cubic Cu$_{4}$ZrMg (F$\bar{4}$3m, cubic) | DFT-r2SCAN | unit cell dimension a 7.005 Å